DFT results

Task: estimate the r2SCAN+rVV10 result for monoclinic K₃GdAs₂S₈ (C2/c, monoclinic).
Answer: paramagnetic Curie temperature θp 1.9 K

Task: estimate the r2SCAN meta-GGA result for K2NaCuF6 (Fm-3m).
Answer: K-site Vzz 0.00 ×10²¹ V/m², Na-site Vzz 0.00 ×10²¹ V/m², Cu-site Vzz -0.015 ×10²¹ V/m², η of the EFG at Cu 0.00, modulus of the copper nuclear quadrupole coupling e²Qq/h 0.082 MHz and highest nuclear quadrupole resonance frequency of copper 0.041 MHz